* Fe2MnNi3 (P2/m): AM05 density of states within about 0.2 eV of the Fermi level 1.021 states/eV per atom, spin polarisation near the Fermi level 23.13 %, largest spin moment on one atom 2.432 μB
* C2Hf3N2V (R3m): r2SCAN density of states within about 0.2 eV of the Fermi level 0.334 states/eV per atom
* CGe7 (P-43m), +1.5% (001) biaxial strain: PBE density of states within about 0.2 eV of the Fermi level 0.105 states/eV per atom
* VWN2Se2 (P4/mmm): PBEsol density of states within about 0.2 eV of the Fermi level 0.677 states/eV per atom, spin polarisation near the Fermi level 29.03 %, largest spin moment on one atom 1.129 μB